Calculated properties

At the optB88-vdW level, the neutral Sb self-interstitial (Sb_i) in Sb3ScSe4Te2 [Cm] (30-atom supercell, elemental reference states) (remark: doubtful: it includes the strain energy of another functional's geometry) shows a defect formation energy of 3.44 eV.
According to PBE+D4, the neutral Cu interstitial (Cu_i) in AlGa5N6 [Cm] (36-atom supercell, elemental reference states) (remark: doubtful: it includes the strain energy of another functional's geometry) has a defect formation energy of 5.46 eV.
According to r2SCAN, a neutral Na monovacancy (V_Na) in hexagonal sodium bismuthide [P6_3/mmc] (in the bismuth-rich limit, using a cell of 24 atoms) has a defect formation energy of 0.38 eV.
According to r2SCAN, a neutral Sb-on-P antisite defect (Sb_P) in ordered In0.5Ga0.5P0.5Sb0.5 [P3m1] (-2.4% biaxial epitaxial strain on (0001) (ordered-phase indexing), 36-atom simulation cell, elemental phases as reference) (remark: doubtful: it includes the strain energy of another functional's geometry) has a defect formation energy of 0.52 eV.
According to PET-OMat-S (machine-learned potential), a neutral Ge monovacancy (V_Ge) in GeMgN4Pb2 [I-4] (32-atom supercell, elemental reference states) has a defect formation energy of 5.13 eV.
According to PBE, a neutral Te monovacancy (V_Te) in a sheet of molybdenum ditelluride (in the tellurium-rich limit, using a cell of 36 atoms) has a defect formation energy of 2.41 eV.
At the PBEsol+D3(BJ) level, a neutral Ga interstitial in InGaAl4P4As2 [C2] (48-atom cell, from the pure elements) (remark: doubtful: it includes the strain energy of another functional's geometry) shows a defect formation energy of 2.62 eV.
According to PBE+D3(BJ), a neutral Ga vacancy (site 4 of 7) in InGa7Se8 [P1] (32-atom cell, from the pure elements) (remark: doubtful) has a defect formation energy of 2.27 eV.